| formula | case | functional | remark | largest free energy barrier at 80 °C measured from the reactants or any preceding minimum [kJ/mol] | log₁₀(k_TST/s⁻¹) per bond (80 °C, [etchant] = 1 M) |
|---|---|---|---|---|---|
| the aqueous cleavage of the Si-Si bond of Si(OH)F2-SiH3 (a cluster model of silicon) by OH⁻ | 3 further explicit waters, etchant at 1 mol/L, associative path | ωB97M-V/SMD//B3LYP-D4 | this method missed its lab check; the change with temperature is unreliable | 52.3 | 5.1 |